formula & space group & theory & Debye temperature from elastic wave velocities [K] \\
\hline
orthorhombic TaV$_{2}$C$_{2}$ & No. 71 & GGA-PBEsol & 574.2 \\